Simulation summary

Crystal	Symmetry	System	Theory	Remark	Result
ZnCd<sub>3</sub>Ca<sub>2</sub>O<sub>6</sub>	C2	-	vdW-DF2	-	computed band gap 1.01 eV
ZnPdRhAg	F-43m	-	GGA-PBEsol	without LO-TO splitting	highest zone-center phonon frequency 210 cm-1
Mg<sub>2</sub>Be<sub>2</sub>Se<sub>3</sub>Te	R3m	-	N12	doubtful	mean electronic relative permittivity 5.841; long-wavelength refractive index (mean over directions) 2.417
Be<sub>4</sub>Te<sub>3</sub>Se	Amm2	+2% (010) biaxial strain	AM05	-	volume 22.4 Å³/atom
Sn<sub>3</sub>Mg<sub>4</sub>Ca<sub>4</sub>Ge	I4mm	-	MACE-MPA-0 (machine-learned potential)	-	volume 26.5 Å³/atom
AgCaAsO<sub>4</sub>	I-4	-	r²SCAN	without LO-TO splitting	highest zone-center phonon frequency 816 cm-1
Ga<sub>3</sub>NiHf<sub>2</sub>	R-3m	-	PET-OMat-S (machine-learned potential)	-	volume 16.0 Å³/atom
BiRb<sub>2</sub>Cs	Fm-3m	-	r²SCAN	-	formation energy -0.50 eV/atom
BaSr2Zn3O6	C2	at 6 GPa	rigid-ion Morse (force field)	-	volume 14.8 Å³/atom
LaC	I4/mmm	-	DFT-LDA	-	computed band gap 0.00 eV
BiNa<sub>2</sub>KBr<sub>6</sub>	R3	-	HSE	-	volume 34.7 Å³/atom
Zn<sub>2</sub>InMgCa	F222	-	rMS-RPBEl	-	volume 22.7 Å³/atom